Calculations on Mn3WO6 [R3] with r2SCAN+U yield a vibrational free energy at 50 K of 61 meV atom⁻¹, a vibrational free energy at 100 K of 59 meV atom⁻¹, a vibrational free energy at 200 K of 49 meV atom⁻¹, a vibrational free energy at 298 K of 31 meV atom⁻¹, a vibrational free energy at 600 K of -62 meV atom⁻¹ and a vibrational free energy at 1000 K of -240 meV atom⁻¹. Calculations on Sc5Sb4Te [I4/m] with r2SCAN yield a plasma frequency ω_p of 3.2 eV, a root-mean-square Fermi velocity of 0.61 ×10⁶ m/s, a density of states at the Fermi level for both spins of 0.26 per eV per atom, an EPC constant λ of 0.14, a λ_tr of 0.18 and a phonon energy at which the cumulative transport electron-phonon coupling reaches half its total of 23 meV. With r2SCAN+U, we obtain for NiSnO3 [R3c] (at 600 K) a lattice thermal conductivity (κ_l) along [100] of 8.3 W/m-K, a κ_L,b of 8.3 W/m-K and a phonon thermal conductivity parallel to c of 9.5 W/m-K. With r2SCAN+rVV10, we obtain for RbVP2S7 [C2] a vibrational free energy at 50 K of 46 meV atom⁻¹, a vibrational free energy at 100 K of 42 meV atom⁻¹, a vibrational free energy at 200 K of 26 meV atom⁻¹, a vibrational free energy at 298 K of 0.0 meV atom⁻¹, a vibrational free energy at 600 K of -118 meV atom⁻¹ and a vibrational free energy at 1000 K of -333 meV atom⁻¹.